First-principles data

When O atom migration along the coincidence-matched Rh(111)/TiN(111) heterointerface with N-terminated TiN (coincidence-site match of 16:13 surface cells, θ = 13.9°, TiN strain -0.4%, -0.4%) is calculated with GGA-PBEsol (remark: the same calculation in r2SCAN missed its lab check; an idealized interface; metastable, as the host can rebuild around the defect), the ΔE_seg (reference: most stable solute site in bulk Rh, negative = segregation favored) is -1.26 eV.

We ran HSE06 ΔSCF on r2SCAN+rVV10 geometries on a surface O atom (bonded to Ga, and to Si of the adsorbate; 0.5 Å above the adsorbate-free surface's top heavy atom) beside reacted Si2Cl6 (split into Cl4Si2 (on O) and 2 × Cl (on Ga)) on clean β-Ga2O3(010) surface (surface coverage 0.73 nm⁻²) (remark: its lab check passed, but had no case like this; the surface is metastable, as it has a lower form; other products may be lower) and found that its EB(O 1s) (adsorbate-free surface E_vac = 0, calibrated to one experimental line) is 537.11 eV and its oxygen 1s core-electron binding energy shift (ΔCEBE) from the same level in the substrate is 0.82 eV.

We ran PBE0-D3(BJ) on r2SCAN+rVV10 geometries on the reaction Zn-O + H2 → Zn-H + H-O of one molecule with one Zn-O bond in amorphous InGaZnO4 network (one typical scissile bond of 1.99 Å, first coordination shell of the attacked Zn: 4 O, of the leaving O: 3 Zn, 1 In at 107°, 108° and 126° from the bond) (remark: a learned potential made the glass; reducing the cations instead may be far more favourable) and found that its theoretical Γ-point band gap of the cell at the transition state is 3.08 eV and its theoretical HOMO–LUMO gap of the product cell at Γ is 2.78 eV.

When Si–Si bond oxidation by ClO⁻ in water at a SiH(OH)-Si edge site of the H-capped Si10 cage cluster modeling Si(100) (explicit solvation by 3 extra waters, 1 molar etchant, oxidation in more than one elementary step) is calculated with ωB97M-V/C-PCM//B3LYP-D4 (remark: this method missed its lab check), the ΔG(separated reactants → reactant complex) at 25 °C is 15.8 kJ mol⁻¹, the ΔG of TS1 for Si-O bond formation at 25 °C with respect to the separate reactants is 36.0 kJ mol⁻¹, the free energy ΔG of the reaction intermediate referenced to infinitely separated reactants (adduct, 25 °C) is 15.5 kJ mol⁻¹, the Gibbs energy of the second transition state relative to the separated reactants (Si-O forms, Si-Si breaks and O-Cl breaks, 25 °C) is 31.7 kJ/mol and the Gibbs free energy of the product complex relative to the separated reactants at 25 °C is -471.1 kJ mol⁻¹.

When a Ga dangling bond (backed by three N) with Si in place of the Ga near the interface of SiO2 on the polar faces of Al0.25Ga0.75N (0.5 Å into the Al0.25Ga0.75N from interface 1, the metal face, (0001), of Al0.25Ga0.75N against SiO2) is calculated with HISS (remark: one site in one model; one charge is only metastable; the defect moves or rebonds away from this site; the carrier is trapped on other atoms nearby; the same calculation in HSE06 missed its lab check), the energy of the -1/-2 transition level relative to the valence-band edge of Al0.25Ga0.75N is 4.61 eV.

We ran r²SCAN on a Zn atom (with a share of the trapped electrons; neighbours O at 1.98, 1.98 and 2.18 Å; nearest metal In at 2.58 Å; 1.77 Å from the defect) at an O vacancy (charge 0; the missing O was bonded to 3 In and 1 Zn; nearest metals Zn at 1.8 Å, In at 1.8 Å, In at 2.5 Å, In at 2.7 Å and Zn at 3.8 Å) in a-In-Zn-O (cation ratio In:Zn = 2:1) (remark: such values missed their lab check; a learned potential made the glass; the sign means little, as η is near 1) and found that its ⁶⁷Zn quadrupolar coupling constant C_Q is 17.8 MHz and its asymmetry parameter of the nuclear quadrupole interaction is 0.99.

We ran r²SCAN on a regular As-As bond with added H and F near the interface of Al2O3 on As-terminated In0.5Ga0.5As(001) (in the In0.5Ga0.5As, 1.2 Å away from interface 1 with Al2O3, top (001) face, arsenic termination) (remark: one site in one model; includes a wider rearrangement of the stack; not checked against measurements) and found that its passivation reaction energy (negative = exothermic) with H2 and F2 molecules as reservoirs, EF at mid-gap of In0.5Ga0.5As is -4.58 eV and its passivation reaction energy (negative if exothermic) from HF (Fermi level at mid-gap of In0.5Ga0.5As) is -1.76 eV.

We ran G0W0@ωB97X-D3(BJ)//ωB97X-D3(BJ) on gaseous Sn(CF3) (name: (trifluoromethyl)tin) (remark: not checked against measurements) and found that its binding energy of the occupied level numbered 7 from the HOMO, degenerate sets counted once is 15.2 eV, its binding energy of the occupied level numbered 8 from the HOMO, degenerate sets counted once is 16.2 eV, its binding energy of the occupied level numbered 9 from the HOMO, degenerate sets counted once is 18.9 eV, its binding energy of the occupied level numbered 10 from the HOMO, degenerate sets counted once is 19.3 eV, its binding energy of the occupied level numbered 11 from the HOMO, degenerate sets counted once is 19.3 eV and its binding energy of the occupied level numbered 12 from the HOMO, degenerate sets counted once is 22.7 eV.